Simulation summary

Crystal & Space group & Theory & ΔEf [eV atom⁻¹] \\
\hline
Fe4Zr3Ge2Si2 & Immm & r2SCAN & -0.58 \\
LiMnPO4 & Cmcm & r2SCAN & -2.42 \\
CuPt-ordered InSb0.5As0.5 & R3m & r2SCAN+rVV10 & -0.25 \\
Al5Mg3BiTe9 & Pm & r2SCAN+rVV10 & -0.61 \\